First-principles data

| crystal | space group | theory | perceptual lightness L* | a* | b* (CIELAB color) | CIE 1976 a,b chroma |
|---|---|---|---|---|---|---|
| YCuZn | Pnma | r2SCAN | 82 | 2 | 14 | 14 |
| Pd<sub>6</sub>In<sub>5</sub>Sn | Cmmm | r2SCAN | 79 | 1 | 7 | 7 |